| Compound | System | Functional | Remark | Segregation energy at the most stable site, relative to a substitutional site in bulk NiSi (negative = favorable segregation) [eV] |
|---|---|---|---|---|
| Cl_Si at the (110) twin boundary of MnP-type NiSi | solute coverage of one atom per 0.68 nm² | DFT (r2SCAN) | not checked against measurements | -0.49 |